Crystal	System	Functional	Remark	Result
vacuum-separated Hf$_{0.5}$Zr$_{0.5}$O$_2$ (001) slab containing 6 cation planes and constructed from the non-centrosymmetric orthorhombic structure (space group Pca2_1)	polar axis c, Hf and Zr in alternate planes, at -1.5% biaxial strain, with 1 × (OH⁻ added on the positive face and H⁺ added on the negative face) per 26 Å² cell	one-shot HSE06 on r2SCAN+rVV10 orbitals and geometries	not checked against measurements; rough, as the bare film leaves this phase	energy change from the bare film (per pair of charges put on the faces, taking up H2O, negative if favorable) -0.107 eV
a free-standing (011) film of 8 cation layers cut from polar orthorhombic (Pca21) HfO2	polar axis c, with 5 H2O taken up on each face per 37 Å² cell	one-shot HSE06 on r2SCAN+rVV10 orbitals and geometries	the same calculation in r2SCAN+rVV10 missed its lab check; includes the effect of the field from its faces' net charge; rough, as the bare film leaves this phase	energy change from the bare film (per H2O taken up, negative if favorable) -0.803 eV